We ran r2SCAN on a (11-20)-oriented surface of rhombohedral HoMg2Co9 (R-3m) and found that its work function is 4.0 eV.

When Sc2Au2Sn (P4/mbm) is calculated with r2SCAN, for the best-conducting or the mean polarisation (remark: above a zero of ε1 at 4.73 eV that is too damped to count), the energy of the lowest plasmon for the best-conducting or the mean polarisation is 12.54 eV.

We ran r2SCAN on Ba3Nb5O15 (P4/mbm) and found that its net magnetic moment is 0.0 μB/atom.

We ran r2SCAN, from the optical spectrum on rhombohedral La2Ni5Cu12 (R-3m) and found that its plasma energy of the free electrons is 3.08 eV.

When rhombohedral ordered Hf0.75Zr0.25N (R-3m) (spin-orbit: if heavy) is calculated with the bands' velocities (r2SCAN, with PBEsol's spin-orbit correction), the plasma energy in r2SCAN, with any correction for spin-orbit coupling is 7.89 eV.

We ran r2SCAN on Hf4MoIr3 (I4/mmm) and found that its formation energy is -0.9 eV/atom.

We ran r2SCAN+rVV10 on the (10-2) surface of SnV4O12 (P-1) and found that its surface energy is 0.6 J/m2.

When tetragonal CuGaSnSe4 (I-4) is calculated with derived from AMSET without the carriers' screening of phonons (r2SCAN's bands fitted to HSE06's, with spin-orbit coupling), and from the phonons' Boltzmann equation (r2SCAN), the peak figure of merit with electrons at 300 K for the calculated lattice is 0.0262.

When monoclinic Bi2OS2 (C2/m) is calculated with AMSET without the carriers' screening of phonons (r2SCAN's bands fitted to HSE06's, with spin-orbit coupling), the share of polar phonons in the pure crystal's scattering of electrons at 600 K is 90 %, the ratio of the best axis's peak power factor with electrons at 600 K by AMSET to the worst axis's at that doping is 1000, the peak power factor with electrons at 600 K by AMSET along the best axis is 22.9 μW/(cm K²), the conductivity with 10¹⁹ electrons per cm³ at 600 K by AMSET is 16 S/cm and the mobility with 10¹⁹ electrons per cm³ at 600 K by AMSET is 10 cm²/(V s).

When orthorhombic SiSe (Cmc21) is calculated with HSE06 with spin-orbit coupling where it matters, at 300 K, the density-of-states mass of the electrons in HSE06 is 0.72 mₑ.

When monoclinic RbYAs4O12 (C2/c) is calculated with r2SCAN+rVV10, the density is 4.36 g/cm³, the energy above competing phases is 41 meV/atom and the cohesive energy is 4.71 eV/atom.

When cubic Rb2KGaF6 is calculated with r2SCAN, the shear modulus is 19 GPa and the Young's modulus is 50 GPa.

We ran r2SCAN on cubic Gd3In5O12 (Ia-3d) (remark: the magnetic order is undecided) and found that its largest atomic moment is 6.91 μB, its magnetisation is 0.87 T and its lead of parallel spins over the best other order is 0.0 meV per magnetic atom.

We ran r2SCAN on a (110)-oriented surface of cubic Li4MgPd6Ag4Si16 (F-43m) and found that its surface energy is 1.0 J/m2.

We ran Boltzmann equation in the hybrid HSE06 on orthorhombic Zn2NI (Pnma) and found that its share of the lattice thermal conductivity that is tunnelling between modes at 300 K by the Boltzmann equation in HSE06 is 16.69 %, its ratio of the best direction's lattice thermal conductivity to the worst's at 300 K by the Boltzmann equation in HSE06 is 1.35, its lattice thermal conductivity in its worst direction at 300 K by the Boltzmann equation in HSE06 is 1.43 W/(m K), its mean width of the phonons, as a share of their frequency, at 300 K by the Boltzmann equation in HSE06 is 5.87 % and its mean lattice thermal conductivity in HSE06 at 300 K is 1.6 W/(m K).

We ran PBEsol on L10 MnPt and found that its largest spin polarisation along any direction of a current that phonons alone scatter is 0.00 %, its size of the mean spin polarisation of a current that phonons alone scatter is 0.00 % and its phonon-limited resistivity at 300 K along the best direction is 10.14 μΩ cm.

We ran r2SCAN+U on orthorhombic FeNb2O6 (Pbcn) and found that its calculated band gap is 1.9 eV. As measured, it has a band gap of 2.08 eV (columbite, Fe2+ to Nb5+ charge transfer).

We ran Boltzmann equation in r2SCAN on orthorhombic ZnAl2GeN4 (Pmn21) (temperature: 300) and found that its mean lattice thermal conductivity in r2SCAN at 300 K is 72.6 W/(m K), its lattice thermal conductivity in its worst direction at 300 K by the Boltzmann equation in r2SCAN is 65.63 W/(m K), its ratio of the best direction's lattice thermal conductivity to the worst's at 300 K by the Boltzmann equation in r2SCAN is 1.17, its mean width of the phonons, as a share of their frequency, at 300 K by the Boltzmann equation in r2SCAN is 0.40 % and its share of the lattice thermal conductivity that is tunnelling between modes at 300 K by the Boltzmann equation in r2SCAN is 0.00 %.

When Ni3Si (Pm-3m) is calculated with r2SCAN, the formation energy is -0.4 eV/atom. Experimentally, it has a formation enthalpy of -35.5 kcal/mol (β', cubic).

When N (R-3c) is calculated with r2SCAN+D4, the formation energy is 0.0 eV/atom.

When Co2Ga3 (P-3m1) is calculated with r2SCAN, the spin polarisation of the current, negative for the minority spin is 43 %, the lowest plasma frequency of any direction is 4.10 eV, the highest plasma frequency of any direction is 5.04 eV, the resistivity times mean free path is 11.0 10⁻¹⁶ Ω m², the resistivity times mean free path, along the best axis is 9.6 10⁻¹⁶ Ω m² and the resistivity times mean free path, along the worst axis is 15.3 10⁻¹⁶ Ω m².

We ran r2SCAN+rVV10 on Li3F2 (R-3m) and found that its shear modulus is 22 GPa and its Young's modulus is 56 GPa.

We ran linear response in r2SCAN on orthorhombic Y3ZrN4 (Cmmm) and found that its electron-phonon coupling λ is 0.34.

When BaRh (Cmcm) is calculated with G₀W₀@r2SCAN, the lifetime of electrons at 2 eV by G0W0 is 3.91 fs, the inelastic mean free path of electrons at 2 eV by G0W0 is 1.3 nm, the inelastic mean free path of electrons at 5 eV by G0W0 is 0.6 nm, the lifetime of holes at 2 eV by G0W0 is 2.5 fs and the inelastic mean free path of holes at 2 eV by G0W0 is 0.5 nm.

When Ag2HgSnTe2S2 (C2) is calculated with r2SCAN+rVV10, the density is 6.29 g/cm³, the energy above competing phases is 60 meV/atom and the cohesive energy is 2.92 eV/atom.

When triclinic KLi3TiO4 (P-1) is calculated with r2SCAN, Reuss's bound at 300 K, the Reuss bulk modulus at 300 K by r2SCAN is 60.5 GPa.

When tetragonal Ta4MoFe (P4/mmm) is calculated with r2SCAN, for the best-conducting or the mean polarisation (remark: above a zero of ε1 at 1.27 eV that is too damped to count), the energy of the lowest plasmon for the best-conducting or the mean polarisation is 22.01 eV.

We ran optB86b-vdW on monoclinic Nb3MoS8 (Pm) and found that its volume is 19 Å³/atom.

When monoclinic InTa3O9 (P21/m) is calculated with r2SCAN+rVV10, the density is 8.60 g/cm³, the energy above competing phases is 55 meV/atom and the cohesive energy is 6.97 eV/atom.

When tetragonal Ba2MgAg3Bi4 (P-4m2) (pair: Ag Mg) is calculated with PET-MAD, in a cluster expansion on structures that the potential relaxed and DFT didn't, the ordering energy by a learned potential's cluster expansion is 17 meV per atom.

When cubic Ca3Al2Si3O12 (Ia-3d) is calculated with r2SCAN, the electronic permittivity by r2SCAN is 3.06.

We ran r2SCAN, from the Fermi surface on Sr4Cd2N (I41/amd) and found that its mean plasma frequency is 1.44 eV.